First-principles data

When BaOsN3 in #26 is calculated with LAK (remark: doubtful: it includes the strain energy of another functional's geometry), the ΔE_f is -0.33 eV/atom.